Relaxed structures from a DFT study of W(NtBu)2(NMe2)2 adsorbed on fluorinated rutile SnO2(110), with 4.7 terminal F and 4.7 bridging F per nm²

They can include metastable forms and reference structures, such as a clean host or a free molecule. Learned potentials proposed many of the starting structures, and made any amorphous part.

A slab (C12F32H30N4O112Sn64W), relaxed in r2SCAN+rVV10 with the first 104 atoms held:
255
Lattice="14.4465 0 0 -6.2327 11.8843 0 0 0 38" pbc="T T F"
F 0.001 -0.001 5
F 2.834 1.485 5
F 5.666 2.97 5
F 8.499 4.456 5
F -3.115 5.941 5
F -0.283 7.427 5
F 2.55 8.912 5
F 5.382 10.398 5
F 7.221 0.004 5.769
F 10.053 1.489 5.769
F -1.56 2.974 5.769
F 1.272 4.46 5.769
F 4.104 5.946 5.769
F 6.937 7.431 5.769
F -4.677 8.917 5.769
F -1.844 10.402 5.769
Sn -0.003 0.004 6.896
Sn 2.83 1.49 6.896
Sn 5.662 2.975 6.896
Sn 8.495 4.461 6.896
Sn -3.119 5.946 6.896
Sn -0.287 7.432 6.896
Sn 2.546 8.918 6.896
Sn 5.378 10.403 6.896
O 12.404 0.45 7.004
O 4.869 1.046 7.01
O 0.79 1.935 7.004
O 7.701 2.531 7.01
O 3.623 3.421 7.004
O 10.534 4.017 7.01
O 6.455 4.906 7.004
O -1.08 5.502 7.01
O 9.288 6.392 7.004
O 1.752 6.988 7.01
O -2.326 7.877 7.004
O 4.585 8.473 7.01
O 0.506 9.363 7.004
O 7.417 9.959 7.01
O 3.339 10.848 7.004
O -4.197 11.444 7.01
Sn 8.637 0.747 7.099
Sn 11.469 2.233 7.099
Sn -0.145 3.718 7.099
Sn 2.688 5.204 7.099
Sn 5.52 6.689 7.099
Sn 8.353 8.175 7.099
Sn -3.261 9.661 7.099
Sn -0.429 11.146 7.099
O 7.22 0.006 8.351
O 10.052 1.491 8.351
O -1.562 2.977 8.351
O 1.271 4.463 8.351
O 4.103 5.948 8.351
O 6.936 7.434 8.351
O -4.678 8.919 8.351
O -1.845 10.405 8.351
O -0.003 0.005 8.982
O 2.829 1.491 8.982
O 5.662 2.977 8.982
O 8.494 4.462 8.982
O -3.12 5.948 8.982
O -0.287 7.433 8.982
O 2.546 8.919 8.982
O 5.378 10.404 8.982
Sn 1.414 0.747 10.277
Sn 4.246 2.232 10.277
Sn 7.079 3.718 10.277
Sn 9.912 5.204 10.277
Sn -1.702 6.689 10.277
Sn 1.13 8.175 10.277
Sn 3.963 9.66 10.277
Sn 6.795 11.146 10.277
Sn 7.221 0.004 10.414
O 5.2 0.414 10.362
O 12.073 1.081 10.362
Sn 10.053 1.49 10.414
O 8.033 1.899 10.362
O 0.459 2.567 10.362
Sn -1.561 2.976 10.414
O 10.865 3.385 10.362
O 3.292 4.052 10.362
Sn 1.272 4.461 10.414
O -0.749 4.87 10.362
O 6.125 5.538 10.362
Sn 4.104 5.947 10.414
O 2.084 6.356 10.362
O 8.957 7.024 10.362
Sn 6.937 7.432 10.414
O 4.916 7.842 10.362
O -2.657 8.509 10.362
Sn -4.677 8.918 10.414
O 7.749 9.327 10.362
O 0.176 9.995 10.362
Sn -1.845 10.403 10.414
O -3.865 10.813 10.362
O 3.008 11.48 10.362
O -0.003 0.005 11.594
O 2.83 1.49 11.594
O 5.662 2.976 11.594
O 8.495 4.461 11.594
O -3.119 5.947 11.594
O -0.286 7.433 11.594
O 2.546 8.918 11.594
O 5.378 10.404 11.594
O 7.22 0.007 12.463
O 10.053 1.491 12.463
O -1.561 2.976 12.464
O 1.269 4.46 12.462
O 4.103 5.944 12.459
O 6.939 7.433 12.459
O -4.675 8.92 12.462
O -1.845 10.404 12.464
Sn -0.004 0.005 13.629
Sn 2.827 1.488 13.625
Sn 5.662 2.976 13.621
Sn 8.498 4.463 13.624
Sn -3.118 5.947 13.63
Sn -0.287 7.433 13.629
Sn 2.546 8.918 13.627
Sn 5.378 10.404 13.628
O 12.423 0.413 13.708
O 4.848 1.081 13.709
O 0.808 1.899 13.704
O 7.683 2.569 13.708
O 3.64 3.383 13.706
O 10.517 4.054 13.705
O 6.476 4.871 13.705
O -1.098 5.538 13.708
O 9.309 6.358 13.703
O 1.733 7.023 13.706
O -2.306 7.841 13.707
O 4.566 8.508 13.704
O 0.525 9.326 13.708
O 7.399 9.995 13.706
O 3.358 10.812 13.707
O -4.217 11.479 13.705
Sn 8.637 0.748 13.776
Sn 11.47 2.233 13.777
Sn -0.146 3.718 13.778
Sn 2.684 5.202 13.769
Sn 5.521 6.69 13.764
Sn 8.356 8.177 13.77
Sn -3.26 9.661 13.778
Sn -0.429 11.146 13.776
O 7.221 0.002 15.085
O 10.054 1.489 15.087
O -1.56 2.977 15.091
O 1.272 4.463 15.088
O 4.103 5.948 15.074
O 6.936 7.435 15.075
O 9.769 8.915 15.088
O -1.844 10.402 15.089
O 14.442 0.005 15.711
O 2.817 1.485 15.703
O 5.66 2.978 15.694
O 8.505 4.47 15.7
O -3.117 5.95 15.713
O -0.286 7.431 15.711
O 2.546 8.916 15.707
O 5.378 10.402 15.708
Sn 4.242 2.226 16.92
Sn 7.084 3.72 16.919
Sn 1.128 8.176 16.948
Sn 3.96 9.665 16.948
Sn 1.409 0.745 16.957
Sn 9.915 5.205 16.956
Sn -1.701 6.69 16.958
Sn 6.793 11.148 16.952
O 5.179 0.451 17.073
O 12.089 1.046 17.088
O 8.011 1.937 17.067
O 0.481 2.533 17.091
O 10.847 3.422 17.085
O 3.317 4.014 17.081
O -0.76 4.908 17.098
O 6.146 5.502 17.06
Sn 4.108 5.944 17.138
O 2.073 6.392 17.1
O 8.97 6.985 17.097
Sn 6.933 7.434 17.141
O 4.891 7.876 17.084
O -2.639 8.474 17.093
O 7.727 9.36 17.088
O 0.195 9.963 17.094
O -3.886 10.847 17.09
O 3.022 11.445 17.095
Sn 7.219 0.008 17.162
Sn 10.051 1.493 17.166
Sn -1.561 2.976 17.169
Sn 1.274 4.46 17.166
Sn -4.678 8.917 17.166
Sn -1.846 10.404 17.167
F 14.441 0.001 18.304
F 2.838 1.498 18.297
F 5.662 2.982 18.279
F 8.483 4.449 18.291
F -3.119 5.949 18.307
F -0.28 7.434 18.304
F 2.539 8.923 18.296
F 5.379 10.402 18.298
F 7.192 0.066 19.078
F 10.025 1.505 19.077
F -1.556 2.981 19.079
F 1.341 4.454 19.084
F 4.158 5.907 19.063
F 6.883 7.409 19.061
F 9.752 8.902 19.081
F -1.846 10.423 19.079
H 3.942 3.616 19.879
H 4.647 8.193 19.968
H 8.611 6.298 20.065
H 2.425 6.899 20.311
H 6.312 2.564 20.369
H 3.822 9.667 20.548
H 10.158 6.707 20.82
C 4.394 8.786 20.846
H 1.665 8.39 20.917
C 3.895 3.585 20.973
C 9.218 6.171 20.959
H 7.585 8.364 21.014
H 9.428 5.111 21.116
C 2.244 7.507 21.197
H 3.603 2.574 21.276
H 3.145 4.315 21.267
H 5.324 9.116 21.31
C 6.177 2.859 21.415
N 5.195 3.922 21.513
H 7.136 3.179 21.817
C 3.576 7.944 21.825
H 9.109 8.799 21.785
H 5.822 1.969 21.947
H 1.66 6.918 21.907
C 8.177 8.249 21.92
N 4.303 6.757 22.184
C 8.475 6.769 22.165
N 7.256 6.03 22.347
W 5.555 5.581 22.566
H 7.632 8.67 22.769
H 2.755 9.646 22.867
C 3.312 8.74 23.111
H 10.262 7.131 23.323
C 9.32 6.592 23.434
H 9.544 5.537 23.604
H 4.255 9.025 23.582
H 2.726 8.15 23.819
H 8.792 6.988 24.304
N 5.35 5.178 24.476
H 3.319 5.699 24.571
H 7.348 4.588 24.743
C 4.114 5.347 25.222
C 6.431 4.692 25.317
H 3.812 4.396 25.676
H 6.167 3.72 25.752
H 4.259 6.072 26.033
H 6.609 5.389 26.145
